1. a-SiO2 terminated by OH at an areal density of 4.1 nm⁻², band of the Si-O stretch of OH bonded to Si (mixed with the motion of the slab's own bonds; the higher in wavenumber of 2 such; 2 modes per cell) at the reacting site after the step O-H* + SiMe3(NMe2) → O-SiMe2(NMe2)* + CH4, computational cell 1.5 nm² in area: rev-vdW-DF2 (remark: such values missed their lab check in r2SCAN+rVV10; one small patch, and a learned potential made the glass; the product may have lower forms) intensity-weighted ⟨ν̃_harm⟩ 953 cm^-1
2. reaction Ta((CH3)3CN)(N(CH3)2)2(NH3)* → Ta((CH3)3CN)(N(CH3)2)2(NH2)* + H* on N-terminated ε-TaN(10-11): optB88-vdW//rev-vdW-DF2 (remark: the same calculation in rev-vdW-DF2 missed its lab check) reaction barrier measured from the adsorbed reactant 0.83 eV
3. wurtzite GaN with Ca on 4.17% of the cation sites and Ta on 2.08% of the cation sites, stress-free, one quasi-random Ga45Ca2TaN48 cell, lowest unconstrained path found for polarization reversal in 48 formula units: r²SCAN (remark: not checked against measurements) polarisation switching barrier 106.3 meV per formula unit
4. free pair of neutral krypton and rhodium atoms, lowest-energy electronic solution found, interaction potential in units of the bare nucleus–nucleus Coulomb energy: scalar-relativistic r²SCAN (remark: not checked against measurements) screening function χ at an internuclear separation of 0.3 Å 0.127, screening function χ at an internuclear separation of 0.35 Å 0.0997, screening function χ at an internuclear separation of 0.4 Å 0.0807, screening function χ at an internuclear separation of 0.45 Å 0.0645, screening function χ at an internuclear separation of 0.5 Å 0.0511, screening function χ at an internuclear separation of 0.6 Å 0.0338
5. monoclinic HfO2, hydrogen-scandium pair (H_i–Sc_Hf), total spin moment of 1 μB in the -1 charge state and 0 μB in the -2 charge state: r²SCAN (remark: one charge is never the lowest (negative U); the pair isn't bound at some charges; one vibration describes it poorly; such values missed their lab check) Huang–Rhys factor in charge state -1, starting from the geometry of charge state -2 18, energy of the effective phonon mode at charge -1, 1D configuration coordinate for the -1/-2 transition 91 meV, energy of the effective phonon mode at charge -2, 1D configuration coordinate for the -1/-2 transition 52 meV
6. bare TiN(100), Cl atom (bonded to Si, and to Ti of the surface; Cl-Si 2.12 Å, Cl-surface Ti 2.77 Å) of intact adsorbed Si(nPr)Cl3, coverage 0.86 per nm²: r²SCAN on r²SCAN+rVV10 geometries (remark: at best metastable, as a reacted form is lower; a bond of the surface opens) ground-state q_Bader(Cl) -0.76 e, q_Bader(Cl) with the core hole (hole charge included) -0.10 e, Bader electron gain ΔN of the adsorbate in response to core ionization (overestimates the transferred charge) 0.51
7. gas-phase reaction AsH2(iPr) → AsH + C3H8: PBE0-D3(BJ)//ωB97M-V (remark: not checked against measurements; the products need a change of spin) single-step enthalpy barrier at 298 K 195.5 kJ mol⁻¹
8. gas-phase reaction Hf(OiPr)4 → HfH(OiPr)3 + Me2CO: transition-state theory on ωB97M-V//PBE0-D3(BJ) (remark: not checked against measurements; the saddle lies below the separated products) log10 of the HPL rate constant k∞ in s⁻¹ at 200 °C -7.3, log10 of the HPL rate constant k∞ in s⁻¹ at 300 °C -3.8, log10 of the HPL rate constant k∞ in s⁻¹ at 400 °C -1.3